First-principles data

Calculations on Nb2Li4TlKS8 (space group Pm, no. 6) with vdW-DF-C09 yield an average electron effective mass of 1.86 mₑ.
Calculations on NiLaAs (space group I41md, no. 109) with SevenNet-0 (machine-learned potential) (remark: without LO-TO splitting) yield a maximum zone-center phonon frequency (no LO-TO splitting) of 221 cm-1.
With hybrid DFT (HSE06), we obtain for Cs4HCl2Br (space group P2/m, no. 10) a theoretical min. direct gap of 4.392 eV.
With DFT (r2SCAN), we obtain for CuBa2O3 (space group Immm, no. 71) a wavenumber of the lowest-lying optical phonon at the Brillouin zone centre (negative if imaginary) of 89.16 cm-1.
With DFT (PBEsol), we obtain for LiKO (space group Cmce, no. 64) (shear strain of +2.25% between the [100] and [010] directions) (remark: doubtful: the cell may not be fully relaxed) a wavenumber of the lowest-lying optical phonon at the Brillouin zone centre (negative if imaginary) of -28.81 cm-1.
Calculations on SnK2Se3 (space group P-1, no. 2) (-1% isotropic strain within the (001) plane) with DFT (PBEsol) yield a volume of 32.4 Å³/atom.
Calculations on Au2V3Zr3 (space group R32, no. 155) with PET-OMat-S (machine-learned potential) yield a volume of 18.0 Å³/atom.
With RPA@r²SCAN, we obtain for RhPtAl2 (space group Fm-3m) an energy per atom referenced to the I4/mmm structure of 33.48 meV atom⁻¹.